Computed values

| compound | case | method | remark | Ga 1s binding energy shift in the initial-state approximation, relative to the Ga mean in the pristine film [eV] | initial-state Ga 1s core-level shift (CLS) from the same atom's binding energy in the pristine structure [eV] |
|---|---|---|---|---|---|
| amorphous InGaZnO₄ generated with a cooling rate of 3 K/ps | Ga atom (neighbours O at 1.81, 1.83 and 1.92 Å; H at 1.65 Å; nearest metal Zn at 3.06 Å; 1.65 Å from the defect) at an O vacancy holding two H (charge +2; as one H on metal and a hydroxyl; the missing O was bonded to 1 In, 1 Ga and 2 Zn; nearest metals Ga at 1.9 Å, Zn at 2.1 Å, Zn at 2.5 Å, In at 2.6 Å and Ga at 3.5 Å) | r²SCAN | not checked against measurements; a learned potential made the glass; includes a lasting rearrangement of the glass; without the cell's charged background, about 0.2 eV higher per unit of positive charge; with the core hole its sign may differ | 0.13 | 0.25 |